Computed values

When intermetallic LaPt₃Al₂ (P6/mmm, No. 191) is calculated with r2SCAN, the σ_abs/V for a small spherical nanoparticle in water at λ = 400–700 nm is 25 μm²/μm³ and the σ_abs/V for a small spherical nanoparticle in water at λ = 700–1350 nm is 5.8 μm²/μm³.

We ran r²SCAN+rVV10 on Rb₂BaCeS₄ (rubidium barium cerium sulfide) (Imma, No. 74) and found that its Rb 4p electron count per atom (filled states) is 6.0, its VBM-referenced center of mass of the occupied Rb 4p partial DOS is -10.09 eV, its Ba 5p electron count per atom (filled states) is 6.0, its VBM-referenced center of mass of the occupied Ba 5p partial DOS is -11.57 eV, its Ce 5d electron count per atom (filled states) is 2.1 and its Ce 4f electron count per atom (filled states) is 1.0.

When Ti₂Pd₂AlSb (titanium palladium aluminum antimonide) (I4̄2d, No. 122) is calculated with HSE06, the computed minimum direct energy gap is 0.86 eV, the computed energy gap including spin-orbit interaction is 0.85 eV and the computed direct gap Eg,dir with spin-orbit coupling included is 0.85 eV.

When Sr₂Ir₂CuSi₃ (strontium iridium copper silicide) (Amm2, No. 38) is calculated with r2SCAN, the shear modulus μ is 67.7 GPa, the modulus of elasticity in tension is 169 GPa, the lateral contraction ratio ν is 0.25, the calculated density is 7.76 g cm⁻³, the bulk modulus B is 110 GPa and the AU is 0.17.

When HfNbRu2 (Pmma) is calculated with r2SCAN, the Hf 5d electron count per atom (filled states) is 2.9, the centre of gravity of the occupied Hf 5d states with respect to the Fermi energy is -3.44 eV, the Nb 4d electron count per atom (filled states) is 4.0, the centre of gravity of the occupied Nb 4d states with respect to the Fermi energy is -3.39 eV, the Ru 4d electron count per atom (filled states) is 7.3 and the centre of gravity of the occupied Ru 4d states with respect to the Fermi energy is -3.34 eV.

When PdZr₆Cl₁₅ (palladium zirconium chloride) (Im3̄m, No. 229) is calculated with r²SCAN+rVV10, the Pd 4d PDOS at EF (states/eV/Pd atom) is 0.98, the Zr 4d PDOS at EF (states/eV/Zr atom) is 1.35 and the Cl 3p PDOS at EF (states/eV/Cl atom) is 0.048.

We ran r2SCAN on Ba2In3GaAl4 (P-4m2) and found that its formation energy from the elements is -0.37 eV per atom.

We ran r2SCAN on Ga₂CuIr₂CoTi₂ (P4̄m2, No. 115) (remark: metallic, and in good metals electrons carry most of the heat) and found that its B/G is 2.97, its P-wave velocity VP is 5.11 km/s, its shear wave velocity is 2.46 km/s, its Debye-averaged speed of sound is 2.77 km/s, its Debye temperature θD is 344 K and its minimum lattice thermal conductivity is 0.97 W/mK.

We ran r2SCAN on intermetallic CrFe₃Ni₁₂ (P4/mmm, No. 123) and found that its mean atoms-in-molecules (AIM) basin volume for Cr is 9.8 Å3, its mean atoms-in-molecules (AIM) basin volume for Fe is 10.1 Å3 and its mean atoms-in-molecules (AIM) basin volume for Ni is 11.2 Å3.

When C₅H₉Br₄FeN₂ (P2₁, No. 4) is calculated with r²SCAN+rVV10, the formation energy from the elements is -0.29 eV per atom.

We ran r²SCAN+U on Cs3Rb2PuO6 (C2/m) and found that its mean atoms-in-molecules (AIM) basin volume for Cs is 33.8 Å3, its mean atoms-in-molecules (AIM) basin volume for Rb is 25.5 Å3, its mean atoms-in-molecules (AIM) basin volume for Pu is 13.3 Å3 and its mean atoms-in-molecules (AIM) basin volume for O is 16.3 Å3.

When Ca₆Ag₁₆N (calcium silver nitride) (Im3̄m, No. 229) is calculated with r2SCAN, the σ_abs/V for a small spherical nanoparticle in water at λ = 400–700 nm is 40 μm²/μm³ and the σ_abs/V for a small spherical nanoparticle in water at λ = 700–1350 nm is 3.9 μm²/μm³.

We ran r²SCAN+rVV10 on BiGaV₂S₆ (bismuth gallium vanadium sulfide) (P2₁/m, No. 11) and found that its formation energy from the elements is -0.92 eV per atom.

We ran r2SCAN on YSc₂ZnO (yttrium scandium zinc oxide) (P4/mmm, No. 123) and found that its shear modulus μ is 72.3 GPa, its modulus of elasticity in tension is 175 GPa, its lateral contraction ratio ν is 0.21, its calculated density is 4.81 g cm⁻³, its bulk modulus B is 99.2 GPa and its AU is 0.08.

We ran r2SCAN on LaAu₂GaGe (lanthanum gold gallium germanide) (P4/nmm, No. 129) and found that its σ_abs/V for a small spherical nanoparticle in water at λ = 400–700 nm is 17 μm²/μm³ and its σ_abs/V for a small spherical nanoparticle in water at λ = 700–1350 nm is 7.3 μm²/μm³.

We ran r2SCAN on La3MnAl3Si2 (P-62m) and found that its largest sphere-integrated spin magnetic moment is 3.64 Bohr magnetons.

We ran r2SCAN on RhP (rhodium phosphide) (Pnma, No. 62) and found that its free-carrier plasma frequency is 3.27 eV, its vF,rms is 3.67 ×10⁵ m/s, its ρλ is 19.6 ×10⁻¹⁶ Ω m², its lowest plasma frequency ωp is 2.65 eV, its ωp,max is 3.84 eV and its resistivity × MFP along the best axis is 15.1 ×10⁻¹⁶ Ω m².

When Rb₂PuF₇ (rubidium plutonium fluoride) (C2/c, No. 15) is calculated with r2SCAN, the magnetization is 0.22 T.

When RbMnBr₃ (rubidium manganese bromide) (P6₃cm, No. 185) is calculated with r²SCAN+U+rVV10, the Rb 4p electron count per atom (filled states) is 6.0, the VBM-referenced center of mass of the occupied Rb 4p partial DOS is -9.84 eV, the Mn 3d electron count per atom (filled states) is 5.2, the VBM-referenced center of mass of the occupied Mn 3d partial DOS is -3.16 eV, the Br 4p electron count per atom (filled states) is 5.6 and the VBM-referenced center of mass of the occupied Br 4p partial DOS is -1.90 eV.

When TiBaGe₃O₉ (P6̄c2, No. 188) is calculated with r2SCAN, the B/G is 2.22, the P-wave velocity VP is 6.17 km/s, the shear wave velocity is 3.27 km/s, the Debye-averaged speed of sound is 3.66 km/s, the Debye temperature θD is 445 K and the minimum lattice thermal conductivity is 1.2 W/mK.

When intermetallic Sc₂TiPd₃ (Cmmm, No. 65) is calculated with r2SCAN, the mean atoms-in-molecules (AIM) basin volume for Sc is 11.2 Å3, the mean atoms-in-molecules (AIM) basin volume for Ti is 10.1 Å3 and the mean atoms-in-molecules (AIM) basin volume for Pd is 23.8 Å3.

We ran r²SCAN+U+rVV10 on KLiFe₂Cl₈ (potassium lithium iron chloride) (C2/m, No. 12) and found that its largest sphere-integrated spin magnetic moment is 3.90 Bohr magnetons.

We ran r2SCAN on HoSnGe (Cmcm) and found that its mean atoms-in-molecules (AIM) basin volume for Ho is 17.3 Å3, its mean atoms-in-molecules (AIM) basin volume for Sn is 27.5 Å3 and its mean atoms-in-molecules (AIM) basin volume for Ge is 25.2 Å3.

When intermetallic Au₁₃Al₅ (C2/m, No. 12) is calculated with r2SCAN, the dNN(Au–Al) is 2.57 Å.